Calculated properties

According to r²SCAN+rVV10, NbTe2 (R3m) has a density of states within about 0.2 eV of the Fermi level of 0.940 states/eV per atom and a mean Fermi velocity of 2.589 10⁵ m/s.
According to DFT-LDA, Rb2InH5 (I4mm) (remark: doubtful) has a mean electronic relative permittivity of 3.245 and a long-wavelength refractive index (mean over directions) of 1.801.